transition-state theory on optB88-vdW//r2SCAN+rVV10 (no better than guessing on published processes) run on Si(100)-(2×1), with one Cl on each dimer atom versus methylated amorphous SiO2 (a model of SiOCH), with 2.8 Si-CH3 and 1.4 OH per nm², initial uptake of tricarbonyl(2,3-dimethylbutadiene)ruthenium with no inhibitor, P_prec = 10 Pa (remark: r2SCAN+rVV10 missed its lab check on sticking probabilities; first steps on ideal surfaces, not a film's selectivity; one patch of a glass that a learned potential made; the limits are for a further step that takes 1 s or no time; the slab may have a lower form; this approach missed its lab check on selectivity; uptake on Cl-terminated Si may be too low; uptake on SiOCH may be too low) finished: lower limit of log10 of the uptake rate on Cl-terminated Si over that on SiOCH (250 °C) = -4.8, lower limit of log10 of the uptake rate on Cl-terminated Si over that on SiOCH (350 °C) = -3.6, upper limit of log10 of the uptake rate on Cl-terminated Si over that on SiOCH (250 °C) = -3.0, upper limit of log10 of the uptake rate on Cl-terminated Si over that on SiOCH (350 °C) = -1.1